Computed values

[r2SCAN+rVV10] orthorhombic Rb2S5 (dirubidium pentasulfide) in P212121, orthorhombic: density = 2.83 g/cm³, energy above competing phases = -17 meV/atom, cohesive energy = 3.18 eV/atom; vs experimental value: density 2.618 g/cm³ (orthorhombic)
[DFT-r2SCAN] CaScRh2 in P4/mmm: density = 6.69 g/cm³, energy above competing phases = 20 meV/atom, cohesive energy = 4.97 eV/atom, states at Fermi level = 0.34 per eV per atom
[DFT-r2SCAN] tetragonal SnGa4Sb2Te in I-42m, tetragonal: density = 5.43 g/cm³, energy above competing phases = 18 meV/atom, cohesive energy = 2.96 eV/atom
[DFT-r2SCAN] hexagonal Y3PbN2 in P63/mmc, hexagonal: density = 7.33 g/cm³, energy above competing phases = 26 meV/atom, cohesive energy = 5.64 eV/atom, states at Fermi level = 0.20 per eV per atom